First-principles data

gas-phase silylation Ti(N(CH3)2)3Cp + SiH4 → Ti(N(CH3)2)2(SiH3)Cp + HN(CH3)2 by ωB97X-D3(BJ) -> r(Ti–N) of the reacting bond in the first reactant 1.91 Å, Mayer bond order of the reacting Ti-N bond in the first reactant 1.00, q(Ti) (Hirshfeld, reactant 1) 0.44 e, length of the reacting H–Si bond in the second reactant 1.48 Å, Mayer bond order of the second reactant's reacting hydrogen–silicon bond 0.96
gaseous Ti(NMe2)3(OEt) by PBE0-D3(BJ) -> central-atom-to-ligand Ti-N distance 1.891 Å, central-atom-to-ligand Ti-O distance 1.810 Å, IAO atomic charge at the Ti center 1.35 e, Q_Bader of the central Ti 2.16 e